Simulation summary

orthorhombic Mg2SrO3 (space group Immm), electrons in the conduction band
functional: r²SCAN + spin-orbit coupling
Seebeck coefficient at 900 K (doping 1e+18 per cm³): -546 μV/K
Seebeck coefficient at 900 K (doping 1e+19 per cm³): -350 μV/K
Seebeck coefficient at 900 K (doping 1e+20 per cm³): -177 μV/K
Seebeck coefficient at 900 K (doping 1e+21 per cm³): -75 μV/K